monoclinic Sr₆BiP₂I₃ (No. 12) | r2SCAN+rVV10 | number of 6s electrons per bismuth atom in filled states 1.8 | occupied Bi 6s band center relative to the valence band maximum -9.63 eV | number of 6p electrons per bismuth atom in filled states 5.0 | occupied Bi 6p band center relative to the valence band maximum -0.96 eV | number of 3p electrons per phosphorus atom in filled states 5.0 | occupied P 3p band center relative to the valence band maximum -1.39 eV
monoclinic europium lutetium telluride (EuLu₂Te₄) (No. 10) | r2SCAN+rVV10 | number of 5s electrons per tellurium atom in filled states 1.7 | tellurium 5s band centre (filled states only, Fermi level at zero) -11.43 eV | number of 5p electrons per tellurium atom in filled states 4.5 | tellurium 5p band centre (filled states only, Fermi level at zero) -3.00 eV
Hf2PdH2 (I4/mmm) | DFT (r2SCAN) | number of 5d electrons per hafnium atom in filled states 3.0 | hafnium 5d band centre (filled states only, Fermi level at zero) -3.09 eV | number of 4d electrons per palladium atom in filled states 9.1 | palladium 4d band centre (filled states only, Fermi level at zero) -4.08 eV | number of 1s electrons per hydrogen atom in filled states 1.1 | hydrogen 1s band centre (filled states only, Fermi level at zero) -6.85 eV
orthorhombic potassium neptunium selenide (K₂Np₂Se₅) (No. 64) | r2SCAN+rVV10 | number of 3p electrons per potassium atom in filled states 6.0 | number of 6d electrons per neptunium atom in filled states 2.3 | number of 5f electrons per neptunium atom in filled states 4.0 | number of 4p electrons per selenium atom in filled states 4.6
CaAu8Zn2 (C2/m) | DFT (r2SCAN) | number of 5d electrons per gold atom in filled states 9.8 | gold 5d band centre (filled states only, Fermi level at zero) -4.59 eV | number of 3d electrons per zinc atom in filled states 10 | zinc 3d band centre (filled states only, Fermi level at zero) -7.73 eV
YMn6Co6 (Immm) | DFT (r2SCAN) | number of 4d electrons per yttrium atom in filled states 2.4 | yttrium 4d band centre (filled states only, Fermi level at zero) -2.61 eV | number of 3d electrons per manganese atom in filled states 5.6 | manganese 3d band centre (filled states only, Fermi level at zero) -2.95 eV | number of 3d electrons per cobalt atom in filled states 7.8 | cobalt 3d band centre (filled states only, Fermi level at zero) -2.41 eV
monoclinic C₇H₆N₂S₃ (No. 14) | r2SCAN+rVV10 | number of 3p electrons per sulfur atom in filled states 3.9 | occupied S 3p band center relative to the valence band maximum -3.95 eV
monoclinic intermetallic LaNi₃AuGa (No. 10) | DFT (r2SCAN) | number of 5d electrons per gold atom in filled states 9.5 | gold 5d band centre (filled states only, Fermi level at zero) -5.41 eV | number of 4s electrons per gallium atom in filled states 1.3 | gallium 4s band centre (filled states only, Fermi level at zero) -7.38 eV | number of 4p electrons per gallium atom in filled states 2.5 | gallium 4p band centre (filled states only, Fermi level at zero) -3.62 eV
BaAt2O7H2 (C2/c) | DFT (r2SCAN) | number of 1s electrons per hydrogen atom in filled states 0.4 | occupied H 1s band center relative to the valence band maximum -6.72 eV
hexagonal intermetallic Sr₂PtGa₃ (No. 194) | DFT (r2SCAN) | number of 5d electrons per platinum atom in filled states 9.0 | platinum 5d band centre (filled states only, Fermi level at zero) -3.48 eV | number of 4s electrons per gallium atom in filled states 1.3 | gallium 4s band centre (filled states only, Fermi level at zero) -6.19 eV | number of 4p electrons per gallium atom in filled states 2.5 | gallium 4p band centre (filled states only, Fermi level at zero) -2.65 eV
trigonal potassium mercury chromium fluoride (KHgCrF₆) (No. 163) | r2SCAN+U | number of 2p electrons per fluorine atom in filled states 5.7 | occupied F 2p band center relative to the valence band maximum -3.48 eV
C12H20F2GeN2O2 (C2/c) | r2SCAN+rVV10 | number of 4p electrons per germanium atom in filled states 1.1 | occupied Ge 4p band center relative to the valence band maximum -3.92 eV | number of 2p electrons per carbon atom in filled states 2.9 | occupied C 2p band center relative to the valence band maximum -4.43 eV | number of 2p electrons per oxygen atom in filled states 4.7 | occupied O 2p band center relative to the valence band maximum -3.04 eV
monoclinic holmium cobalt germanide (Ho₂CoGe₂) (No. 12) | DFT (r2SCAN) | number of 4p electrons per germanium atom in filled states 3.1 | germanium 4p band centre (filled states only, Fermi level at zero) -2.90 eV
Ca5Ga5Sn (P-6m2) | DFT (r2SCAN) | number of 4s electrons per gallium atom in filled states 1.2 | gallium 4s band centre (filled states only, Fermi level at zero) -6.18 eV | number of 4p electrons per gallium atom in filled states 2.6 | gallium 4p band centre (filled states only, Fermi level at zero) -2.81 eV | number of 5s electrons per tin atom in filled states 1.7 | tin 5s band centre (filled states only, Fermi level at zero) -7.03 eV
monoclinic C₄H₆B₁₂Cs₂I₁₂N₂ (No. 12) | r2SCAN+rVV10 | number of 5p electrons per cesium atom in filled states 6.0 | occupied Cs 5p band center relative to the valence band maximum -7.39 eV | number of 2p electrons per boron atom in filled states 2.0 | occupied B 2p band center relative to the valence band maximum -4.67 eV | number of 2p electrons per carbon atom in filled states 2.7 | occupied C 2p band center relative to the valence band maximum -5.57 eV
tetragonal palladium silver arsenide (Pd₅AgAs) (No. 123) | DFT (r2SCAN) | number of 4d electrons per palladium atom in filled states 9.3 | palladium 4d band centre (filled states only, Fermi level at zero) -2.65 eV | number of 4d electrons per silver atom in filled states 9.8 | silver 4d band centre (filled states only, Fermi level at zero) -4.36 eV | number of 4s electrons per arsenic atom in filled states 1.6 | arsenic 4s band centre (filled states only, Fermi level at zero) -12.18 eV
trigonal rubidium thallium hafnium bromide (RbTlHfBr₆) (No. 163) | r2SCAN+rVV10 | number of 4p electrons per bromine atom in filled states 5.4 | occupied Br 4p band center relative to the valence band maximum -1.47 eV
tetragonal Ba₂LuS₃Br (No. 129) | r2SCAN+rVV10 | number of 5p electrons per barium atom in filled states 6.0 | occupied Ba 5p band center relative to the valence band maximum -12.31 eV | number of 5d electrons per lutetium atom in filled states 2.1 | number of 4f electrons per lutetium atom in filled states 14 | occupied Lu 4f band center relative to the valence band maximum -3.22 eV | number of 3p electrons per sulfur atom in filled states 5.1
tetragonal calcium platinum zinc phosphide (Ca₂Pt₇ZnP₃) (No. 119) | DFT (r2SCAN) | number of 5d electrons per platinum atom in filled states 9.0 | platinum 5d band centre (filled states only, Fermi level at zero) -3.74 eV | number of 3d electrons per zinc atom in filled states 10 | zinc 3d band centre (filled states only, Fermi level at zero) -7.17 eV | number of 3p electrons per phosphorus atom in filled states 3.8 | phosphorus 3p band centre (filled states only, Fermi level at zero) -4.96 eV
orthorhombic intermetallic AuGa (No. 62) | DFT (r2SCAN) | number of 5d electrons per gold atom in filled states 9.5 | gold 5d band centre (filled states only, Fermi level at zero) -5.50 eV | number of 4s electrons per gallium atom in filled states 1.3 | gallium 4s band centre (filled states only, Fermi level at zero) -6.60 eV | number of 4p electrons per gallium atom in filled states 2.2 | gallium 4p band centre (filled states only, Fermi level at zero) -4.29 eV
orthorhombic lithium cadmium chloride (Li₃Cd₂Cl₇) (No. 36) | DFT (r2SCAN) | number of 4d electrons per cadmium atom in filled states 10 | occupied Cd 4d band center relative to the valence band maximum -6.54 eV | number of 3p electrons per chlorine atom in filled states 5.7 | occupied Cl 3p band center relative to the valence band maximum -1.40 eV
monoclinic lanthanum telluride (La₅Te₇) (No. 12) | r2SCAN+rVV10 | number of 5d electrons per lanthanum atom in filled states 1.9 | number of 4f electrons per lanthanum atom in filled states 0.2 | lanthanum 4f band centre (filled states only, Fermi level at zero) -2.57 eV | number of 5s electrons per tellurium atom in filled states 1.7 | tellurium 5s band centre (filled states only, Fermi level at zero) -11.58 eV | number of 5p electrons per tellurium atom in filled states 4.5
Tl3Cu2CrF9 (C2/m) | r2SCAN+U | number of 3d electrons per chromium atom in filled states 3.9 | chromium 3d band centre (filled states only, Fermi level at zero) -3.99 eV | number of 2p electrons per fluorine atom in filled states 5.6 | fluorine 2p band centre (filled states only, Fermi level at zero) -5.42 eV
C8H16Au2N8Zn (C2/m) | r2SCAN+rVV10 | number of 3d electrons per zinc atom in filled states 10 | occupied Zn 3d band center relative to the valence band maximum -4.77 eV | number of 5d electrons per gold atom in filled states 9.5 | occupied Au 5d band center relative to the valence band maximum -3.46 eV | number of 2p electrons per carbon atom in filled states 2.7 | occupied C 2p band center relative to the valence band maximum -4.94 eV